First-principles data

## a-Al2O3 with F (reconstructed), one impact of a neutral 35 eV Ar atom, normal incidence, impact parameter 1.32 Å to F (0.7 Å above the top) and 1.45 Å to Al (0.5 Å below the top), slab at 0 K
r²SCAN molecular dynamics results
remark: one trajectory, not a mean; a learned potential made the glass
maximum depth d_max of Ar below the topmost host atom (negative above it): 0.87 Å
nearest approach of the impinging particle to any aluminum atom: 2.03 Å
nearest approach of the impinging particle to any fluorine atom: 1.73 Å
nearest approach of the impinging particle to any oxygen atom: 1.68 Å
energy of the most energetic Al recoil in the target: 1.70 eV
energy of the most energetic O recoil in the target: 9.26 eV

## zinc-blende GaP, substitutional Cd on the Ga site paired with a vacant P site, charge +1, spin 1/2, about Cs symmetry, nucleus: Cd with 3 P at 2.49 Å, part of the defect, 3.96 Å from the atom with the most spin
PBEsol on HSE06 geometries results
remark: this charge is never the stable one; the isotropic part lacks core polarization
¹¹¹Cd isotropic hyperfine coupling constant: -88.5 MHz
¹¹¹Cd dipolar hyperfine constant A_dip (A∥ = A_iso + 2A_dip): -27.5 MHz

## freestanding HfO2 membrane with (001) faces and 6 cation layers, derived from the tetragonal P42/nmc polymorph, clean surfaces, biaxial strain ε = -3%, indices of the 3.6 × 3.6 × 5.2 Å bulk cell
HSE06 on r²SCAN+rVV10 geometries results
remark: not checked against measurements; it may have no barrier to the lower form; only metastable
surface energy (mean of both faces, relative to the equally strained crystal): 1.2 J m-2
relative energy (unstrained monoclinic P21/c bulk taken as zero): 582.7 meV per cation
abs. face-to-face vacuum-level offset: 0.00 eV

## reconstructed hydroxylated tetragonal SrTiO3(001) with SrO termination, μ2-OH bridging two Sr plus lattice OH, after adsorption of 6.6 HCl/nm², removal of one surface atom as SrCl2(g), cell area 1.21 nm²
rev-vdW-DF2//r²SCAN+rVV10 results
remark: not checked against measurements; a rebuilt layer, which a real surface needn't reach; an upper bound
E_rem, lowest value among the sites found, any ligands sourced from the surface: 3.75 eV

## gas-phase formation of Ta(OH)3Cl2 and CH4 from Ta(CH3)(OH)2Cl2 and H2O by protonolysis
transition-state theory with Eckart tunneling on PBE0-D3(BJ)//ωB97X-D3(BJ) results
remark: the same calculation in ωB97M-V missed its lab check on rates
common logarithm of the high-pressure limiting rate coefficient in cm³ molecule⁻¹ s⁻¹ at 100 °C: -15.8
common logarithm of the high-pressure limiting rate coefficient in cm³ molecule⁻¹ s⁻¹ at 200 °C: -15.4
common logarithm of the high-pressure limiting rate coefficient in cm³ molecule⁻¹ s⁻¹ at 300 °C: -15.0
common logarithm of the high-pressure limiting rate coefficient in cm³ molecule⁻¹ s⁻¹ at 400 °C: -14.8

## α-cristobalite SiO2(101) slab with 4.9 OCH3 per nm² on its surface, one impact of a neutral 25 eV Ar atom, incident along the normal, on a line that passes 2.00 Å from H 1.9 Å above the top and 1.51 Å from H 0.6 Å above the top, slab at 0 K
DFT-r2SCAN results
remark: not checked against measurements; one trajectory, not a mean
lasting energy change of the relaxed slab holding the Ar and whatever left it, at rest, relative to the untouched slab and the free projectile: 2.21 eV

## OH adsorbed on fluorinated anatase TiO2(001) with 4.7 terminal F per nm², molecular adsorption, coverage 0.78 nm⁻²
rev-vdW-DF2//r²SCAN+rVV10 results
remark: not checked against measurements; the real surface's reconstruction is left out
E_ads (negative for stable adsorption): -1.05 eV

## wurtzite ZnO, clean (10-10) surface, ordered monolayer of the sulfonic acid C6H6O3S (R-SO3H → RSO3* + H*, R = phenyl, H* on a surface anion), molecular coverage 3.98 nm⁻², 2 per periodic cell
optB88-vdW on rev-vdW-DF2 geometries results
remark: not checked against measurements
average reaction energy per adsorbate (uncoated surface and gas as reference, negative = favourable): -2.99 eV